[HSE06] amorphous SiN (atomic ratio Si:N = 42.9:57.1), Si-site Rh (Rh(Si)), mean value for the sites sampled (remark: this method failed its lab check in oxides; a learned potential made the glass): ε(2-/3-) − E_v = 3.08 eV, E_c − ε(2-/3-) = 1.13 eV, ε(0/2-) − E_v = 1.89 eV, E_c − ε(0/2-) = 2.32 eV
[r²SCAN] amorphous O-La-Al (20 at.% La and 20 at.% Al, balance O), Al-site Ti (Ti(Al)), mean value for the sites sampled (remark: the same calculation in HSE06 failed its lab check; a learned potential made the glass): ε(1+/0) − E_v = 2.95 eV, ε(0/1-) − E_v = 3.87 eV
[HSE06] amorphous O-Al (40 at.% Al, balance O), Al-site Mg (Mg(Al)), mean value for the sites sampled (remark: this method failed its lab check; a learned potential made the glass; the carrier often lies away from the defect): ε(0/1-) − E_v = 0.91 eV, E_c − ε(0/1-) = 4.55 eV
[HSE06] amorphous O-Hf (33.3 at.% Hf, balance O), interstitial Ca atom (Ca(i)), mean value for the sites sampled (remark: this method failed its lab check; a learned potential made the glass; the carrier often lies away from the defect): ε(2+/1+) − E_v = 4.48 eV, E_c − ε(2+/1+) = 1.13 eV, ε(1+/0) − E_v = 4.58 eV, E_c − ε(1+/0) = 1.04 eV, ε(2+/0) − E_v = 4.53 eV, E_c − ε(2+/0) = 1.09 eV
[HSE06] amorphous ZrO2, I on O's site, mean over sites (remark: this method failed its lab check; a learned potential made the glass; the carrier often lies away from the defect): ε(1+/0) − E_v = 4.46 eV, E_c − ε(1+/0) = 0.75 eV, ε(0/1-) − E_v = 4.47 eV, E_c − ε(0/1-) = 0.74 eV, ε(1+/1-) − E_v = 4.47 eV, E_c − ε(1+/1-) = 0.74 eV
[r²SCAN] amorphous O-In-Ga-Zn (14.3 at.% In, 14.3 at.% Ga and 14.3 at.% Zn, balance O), interstitial Pt atom (Pt(i)), mean value for the sites sampled (remark: the same calculation in HSE06 failed its lab check; a learned potential made the glass): ε(3+/2+) − E_v = 0.02 eV, ε(2+/1+) − E_v = 1.64 eV, ε(1+/0) − E_v = 1.24 eV, ε(2+/0) − E_v = 1.44 eV
[HSE06] amorphous O-Ta (28.6 at.% Ta, balance O), O vacancy (V(O)), mean value for the sites sampled (remark: this method failed its lab check; a learned potential made the glass): ε(2+/1+) − E_v = 4.36 eV, E_c − ε(2+/1+) = 0.53 eV, ε(1+/0) − E_v = 4.22 eV, E_c − ε(1+/0) = 0.66 eV, ε(0/1-) − E_v = 4.65 eV, E_c − ε(0/1-) = 0.23 eV
[r²SCAN] amorphous O-Al-Hf (25 at.% Al and 12.5 at.% Hf, balance O), Al-site Ce (Ce(Al)), mean value for the sites sampled (remark: the same calculation in HSE06 failed its lab check; a learned potential made the glass): ε(1+/0) − E_v = 2.49 eV, ε(0/1-) − E_v = 4.08 eV